DFT results

Calculations on Ru2CO [P-6m2] with GGA-PBEsol yield a N(E) within ~0.2 eV of E_F of 0.886 states/eV per atom. With PET-MAD-S 1.6 (machine-learned potential), we obtain for Mg3BiH3 [Pm-3m] (remark: without LO-TO splitting) a maximum zone-center phonon frequency (no LO-TO splitting) of 616 cm-1. Calculations on MnSO4 [Cmcm] (spins ferromagnetic) with r²SCAN+rVV10 yield a net magnetic moment μ of 0.83 μ_B/atom. Calculations on WTaS3Te [P3m1] (in the unit cell of WReS3Te) with PBE+D3(BJ) yield an average nearest-neighbour interatomic distance of 2.484 Å and a Ta-site bond length averaged over the 6 nearest neighbours of 2.462 Å.